DFT results

DFT-HSE06 predicts that a defect pair of a P dopant on a Si site and a Be dopant on a Si site in 4H-SiC (P6₃mc, hexagonal) (4H polytype, charge 0, spin 1/2, on the hexagonal site of Si and the quasi-cubic site of Si, about C1 symmetry, nucleus: C with 1 Be at 1.81 Å and 3 Si at 1.84 to 1.86 Å, 3.2 Å from the atom with the most spin) has a ¹³C hyperfine A-tensor eigenvalue closest to zero of 4.87 MHz, an A(¹³C) principal value (second largest in magnitude) of 5.06 MHz, a principal ¹³C hyperfine coupling constant of largest magnitude of 23.1 MHz and a core spin-polarisation contribution to the ¹³C Fermi contact term of -6.50 MHz.